DFT results

Ta₂WB₆ in R-3m (+2% uniaxial strain along [11-20], other dimensions held) was studied in LAK, where its density of states within about 0.2 eV of the Fermi energy equals 0.349 states/eV per atom.
Within MACE-MPA-0 (machine-learned potential), CoCu2Al3 in P-3m1 is found to have a polycrystalline shear modulus in the Voigt-Reuss-Hill approximation of 53.08 GPa, a Hill-averaged Young's modulus of 142.7 GPa, an elastic constant C11 of 248.6 GPa, an elastic constant C12 of 116.9 GPa, an elastic constant C13 of 90.74 GPa and an elastic constant C33 of 277.9 GPa.
NiCu₆Ge in P-6m2 was studied in MS1, where its ΔEf equals -0.01 eV atom⁻¹.
SnTeS₄ in P1 was studied in PET-OMat-S+D3(BJ) (machine-learned potential), where its mean atomic volume equals 23.4 Å³/atom.
Within r2SCAN, LaYAl₂O₆ in Imm2 is found to have a unit-cell parameter a of 5.297 Å, a b-axis length of 7.481 Å, a cell parameter along the c axis of 5.318 Å, a theoretical density of 5.954 g/cm^3, a mean NN distance of 1.983 Å and a d_min(Al–first shell) of 1.892 Å.
Within PBEsol, Ti4B2SnPb in P2/m is found to have a mean atomic volume of 16.0 Å³/atom.
Cs₂SrSnGeSe₄ in Cm was studied in HSE06, where its theoretical VBM–CBM gap equals 1.38 eV.
Within MACE-MPA-0 (machine-learned potential), CaZnAsH in R-3m is found to have a compression modulus of 52 GPa.
Within HSE06, CsScMnI₆ in P312 (-3% biaxial strain in the (0001) plane) is found to have a theoretical VBM–CBM gap of 3.14 eV.
Within r2SCAN, V₂OF₅ in C2 is found to have a mean atomic volume of 12.4 Å³/atom.
Within r2SCAN0, C₁₀H₁₂N₂O₈Se₂ in P-1 (on the lattice of C10H12N2O8S2) is found to have a theoretical min. direct gap of 6.138 eV.
NbP in Pnma was studied in PET-OMat-S (machine-learned potential), where its polycrystalline shear modulus in the Voigt-Reuss-Hill approximation equals 92.70 GPa, its Hill-averaged Young's modulus equals 237.9 GPa, its Poisson's ratio (Voigt–Reuss–Hill average) equals 0.283, its longitudinal sound velocity vl (polycrystalline) equals 6.763 km s⁻¹, its transverse sound velocity vt of the polycrystalline aggregate equals 3.720 km s⁻¹ and its Debye temperature from elastic constants equals 496.7 K.
Nb₅Ag₂ in I4/mmm (+2.4% biaxial strain in the (110) plane) was studied in r2SCAN, where its density of states within about 0.2 eV of the Fermi energy equals 0.861 states/eV per atom, its elastic strain energy equals 11.32 meV/atom and its average in-plane stress (σxx + σyy)/2 (tensile > 0) equals 4.146 GPa.
Within AM05, NbSn₂ in I4/mmm is found to have a density of states within about 0.2 eV of the Fermi energy of 0.391 states/eV per atom and a ⟨vF⟩ of 5.864 10⁵ m/s.
Within PET-OMat-S (machine-learned potential), Na₂AgAuTe₂ in P-6m2 (remark: without LO-TO splitting) is found to have a highest optical phonon frequency at Γ of 148 cm-1.
Within PET-OMAD-S (machine-learned potential), V₃Mo₄ in R-3 (remark: without LO-TO splitting) is found to have a highest optical phonon frequency at Γ of 293 cm-1.